Computed values

Zr5AlSb2 (space group I4/mcm)
functional: r2SCAN+rVV10
ω_p,max: 3.94 eV
ratio of the highest to the intermediate plasma energy ħω_p: 2.1

Y6C2I7 (space group C2/m)
functional: r2SCAN+rVV10
ω_p,max: 2.33 eV
ratio of the highest to the intermediate plasma energy ħω_p: 4.8